First-principles data

wurtzite ZnO, substitutional Pb impurity at the Zn site, minimum-energy configuration at every charge state | HSE06 (remark: not checked against measurements) | transition level above valence band (+2/+1) 1.06 eV | pressure coefficient of the transition level's height above the valence band (+2/+1) -8 meV/GPa | pressure coefficient of the transition level's depth below the conduction band (+2/+1) 25 meV/GPa
hafnon (HfSiO4), substitutional Zn impurity at the Hf site, total magnetic moment 1 μB for q = +1 and 0 μB for q = 0 | DD-r²SCAN (remark: the same atoms are lower as another defect) | transition level above valence band (+1/0) 1.30 eV | transition level below conduction band (+1/0) 7.28 eV
zincblende GaAs, substitutional Si impurity at the Ga site complexed with a substitutional Cu impurity at the Ga site, minimum-energy configuration at every charge state | HSE06 | transition level above valence band (0/-1) 0.28 eV | pressure coefficient of the transition level's height above the valence band (0/-1) 0 meV/GPa | pressure coefficient of the transition level's depth below the conduction band (0/-1) 117 meV/GPa
Ag on Mo's site in free-standing monolayer 2H-MoTe2 | r²SCAN+rVV10 (remark: such values missed their lab check) | transition level above valence band (-1/-2) 1.49 eV | transition level below conduction band (-1/-2) -0.32 eV | transition level relative to the vacuum level (-1/-2) -3.59 eV
C in Fd-3m, Mn on C's site, net spin 1 μB at charge 0 and 0 μB at charge -1 | HISS (remark: this method missed its lab check) | transition level above valence band (0/-1) 3.42 eV | transition level below conduction band (0/-1) 2.60 eV
Si2CN4 in #41, substitutional Cr impurity at the C site | HSE06 (remark: less sure for a partly filled d or f shell; a charge may not be stable; the carriers may be the host's own; the host's gap may be too narrow; this method missed its lab check) | transition level above valence band (-2/-4) 5.66 eV | transition level below conduction band (-2/-4) 0.12 eV
tetragonal PbTiO3 in #99, substitutional Se impurity at the O site, Wyckoff 1b site, 1-fold coordinated by Ti, mean neighbour distance 1.76 Å | G0W0@r²SCAN + r²SCAN relaxation energies (remark: an unsure finite-size correction; the host's gap is unsure; a doubtful quasiparticle; not converged with the cell's size; not checked against measurements) | transition level above valence band (+6/+1) 0.60 eV
diamond cubic Si, C in an interstitial position complexed with substitutional Pt, total magnetization (μB): 0 for q = 0, 1 for q = -1, metastable minimum for q = 0 | r2SCAN (remark: the same atoms are lower as another defect; this method missed its lab check) | transition level above valence band (0/-1) 0.34 eV | transition level below conduction band (0/-1) 0.43 eV
Al4Sb3As in #215, substitutional Rh impurity at the Al site, chemically ordered alloy | G0W0@r²SCAN + r²SCAN+rVV10 relaxation energies (remark: spin-orbit coupling matters here, and is left out; less sure for a partly filled d or f shell; a lower state may be missing; not converged with the cell's size; not checked against measurements) | transition level above valence band (+1/0) 0.50 eV | transition level above valence band (0/-1) 1.15 eV
4H-SiC in P63mc, Sc on Si's site next to vanadium (V, which isn't a vacancy) on Si's site, on the quasi-cubic site of Si and the quasi-cubic site of Si, net spin 1 μB at charge +1 and 0 μB at charge 0, in a metastable form at charge 0 | DD-r²SCAN | transition level above valence band (+1/0) 0.26 eV | transition level below conduction band (+1/0) 3.24 eV
sinoite (Si2N2O), substitutional Fe impurity at the Si site, total magnetic moment 4 μB for q = 0 and 5 μB for q = -1 | r2SCAN (remark: this method missed its lab check) | transition level above valence band (0/-1) 1.05 eV | transition level below conduction band (0/-1) 4.58 eV
theta-Al2O3 in C2/m, vacancy of O, on the O site with 3 Al neighbours at a mean 1.79 Å, net spin 1 μB at charge +1 and 0 μB at charge 0, in a metastable form at charge +1 | r2SCAN (remark: one charge is never the lowest (negative U); this method missed its lab check) | transition level above valence band (+1/0) 1.94 eV | transition level below conduction band (+1/0) 3.63 eV
extra Co atom in amorphous phosphosilicate with eight Si per P, averaged over the lowest-energy site in each cell | PBEsol on r²SCAN geometries (remark: not checked against measurements; the glass is a bond-switching model; charge or spin leaves the guest in some cells; an electronic state is unsure; inside a band) | transition level above valence band (+3/+2) -1.32 eV
polar orthorhombic HfO2 in #29, substitutional W impurity at the Hf site, total magnetic moment 2 μB for q = 0 and 3 μB for q = -1 | DD-r²SCAN | transition level above valence band (0/-1) 5.19 eV | transition level below conduction band (0/-1) 1.68 eV
2H-AlN, Al-site vacancy complexed with a substitutional Ga impurity at the Al site, total magnetic moment 2 μB for q = +1 and 3 μB for q = 0 | HISS (remark: may be a broken-symmetry spin state; this method missed its lab check) | transition level above valence band (+1/0) 1.68 eV | transition level below conduction band (+1/0) 4.94 eV
Ga7AlAs8 in #216, Ag in an interstitial position, chemically ordered alloy | HSE06 + a hydrogenic model with r²SCAN's band mass (remark: a lower state may be missing; spin-orbit coupling matters here, and is left out; less sure for a partly filled d or f shell; this method missed its lab check) | transition level above valence band (+1/0) 1.48 eV | transition level below conduction band (+1/0) 0.00 eV
cubic BAs in #216, substitutional Ni impurity at the B site, minimum-energy configuration at every charge state | HSE06 (remark: not checked against measurements) | transition level above valence band (-1/-2) 1.63 eV | pressure coefficient of the transition level's height above the valence band (-1/-2) -3 meV/GPa | pressure coefficient of the transition level's depth below the conduction band (-1/-2) -4 meV/GPa
Ga3AlP4 in #215, Fe in an interstitial position, chemically ordered alloy | HSE06 (remark: a lower state may be missing; less sure for a partly filled d or f shell; this method missed its lab check) | transition level above valence band (+2/+1) 0.53 eV | transition level below conduction band (+2/+1) 1.75 eV | transition level above valence band (+1/0) 1.82 eV | transition level below conduction band (+1/0) 0.46 eV
HfZrO4 in #4, substitutional Zn impurity at the Hf site, chemically ordered alloy | DD-RSH-CAM | transition level above valence band (+2/0) 1.82 eV | transition level below conduction band (+2/0) 4.90 eV
ruthenium interstitial in amorphous HfO2, averaged over the lowest-energy site in each cell | HSE06 on r²SCAN geometries (remark: not checked against measurements; a learned potential made the glass) | transition level above valence band (+2/0) 3.27 eV
rutile GeO2 in P42/mnm, Gd on Ge's site | DD-RSH-CAM (remark: the host's gap may be too wide; this method missed its lab check; 4f levels left out) | transition level above valence band (+1/0) 1.34 eV | transition level below conduction band (+1/0) 3.85 eV | transition level above valence band (0/-1) 1.59 eV | transition level below conduction band (0/-1) 3.60 eV
B-Nb2O5, W in an interstitial position | r²SCAN with HSE06 band edges (remark: a lower state may be missing; spin-orbit coupling matters here, and is left out; less sure for a partly filled d or f shell; the host's gap is unsure) | transition level above valence band (+2/0) 3.38 eV | transition level below conduction band (+2/0) 0.68 eV
zinc-blende ZnS in F-43m, Pb on Zn's site, net spin 1 μB at charge +1 and 0 μB at charge 0 | r2SCAN (remark: this method missed its lab check) | transition level above valence band (+1/0) 0.69 eV | transition level below conduction band (+1/0) 2.02 eV
beta-Si3N4 in #176, N-site vacancy complexed with a substitutional Hf impurity at the Si site, minimum-energy configuration at every charge state | DD-r²SCAN (remark: not checked against measurements) | transition level above valence band (0/-1) 3.59 eV | pressure coefficient of the transition level's height above the valence band (0/-1) 13 meV/GPa | pressure coefficient of the transition level's depth below the conduction band (0/-1) 1 meV/GPa
baddeleyite (ZrO2), substitutional Cl impurity at the O site complexed with a substitutional C impurity at the O site, minimum-energy configuration at every charge state | r2SCAN (remark: one charge would lose its carrier to a band; not checked against measurements) | transition level above valence band (-1/-2) 4.22 eV | pressure coefficient of the transition level's height above the valence band (-1/-2) -80 meV/GPa | pressure coefficient of the transition level's depth below the conduction band (-1/-2) 81 meV/GPa
ordered inverse spinel Zn2SnO4 in #91, substitutional Co impurity at the Sn site | HSE06 (remark: a charge may not be stable; less sure for a partly filled d or f shell; the host's gap may be too narrow; this method missed its lab check) | transition level above valence band (0/-1) 1.59 eV | transition level below conduction band (0/-1) 1.72 eV
wurtzite CdS, Pd in an interstitial position | HSE06 (remark: a lower state may be missing; less sure for a partly filled d or f shell; a charge may not be stable; this method missed its lab check) | transition level above valence band (+2/+1) 0.10 eV | transition level below conduction band (+2/+1) 2.13 eV
ceria (CeO2) in Fm-3m, interstitial Fe | r²SCAN with HSE06 band edges (remark: a lower state may be missing; less sure for a partly filled d or f shell; r2SCAN misplaces the host's 4f levels; a charge may not be stable; an unsure finite-size correction; the host's gap may be too narrow) | transition level above valence band (+6/+5) 0.28 eV | transition level below conduction band (+6/+5) 3.35 eV
anatase TiO2 in #141, substitutional Al impurity at the Ti site, total magnetic moment 1 μB for q = 0 and 0 μB for q = -1 | HISS (remark: the same atoms are lower as another defect; the host itself traps this carrier about as well; this method missed its lab check) | transition level above valence band (0/-1) 1.35 eV | transition level below conduction band (0/-1) 3.11 eV
β-Ga2O3 in C2/m, C on O's site next to a vacancy of O, on the O site with 3 Ga neighbours at a mean 1.91 Å and the O site with 4 Ga neighbours at a mean 2.01 Å, net spin 0 μB at charge 0 and 1 μB at charge -1 | HSE06 (remark: one charge is never the lowest (negative U)) | transition level above valence band (0/-1) 3.88 eV | transition level below conduction band (0/-1) 0.32 eV
cubic Y2O3 in Ia-3, interstitial Co | DD-RSH-CAM (remark: a lower state may be missing; less sure for a partly filled d or f shell; the host's gap may be too wide; this method missed its lab check) | transition level above valence band (+3/+2) 1.35 eV | transition level below conduction band (+3/+2) 5.73 eV | transition level above valence band (+2/+1) 4.89 eV | transition level below conduction band (+2/+1) 2.19 eV
wurtzite GaN, substitutional O impurity at the N site complexed with a substitutional Fe impurity at the Ga site, minimum-energy configuration at every charge state | r2SCAN (remark: not checked against measurements) | transition level above valence band (+1/0) 1.69 eV | pressure coefficient of the transition level's height above the valence band (+1/0) 5 meV/GPa | pressure coefficient of the transition level's depth below the conduction band (+1/0) 30 meV/GPa